DFT results

Within r2SCAN+rVV10, interstitial H (H_i) in galena (lead sulfide) is found to have a distance from the H atom to its nearest neighbour, S (charge +1) of 1.37 Å and a distance from the H atom to its nearest neighbour, Pb (charge -1) of 2.21 Å.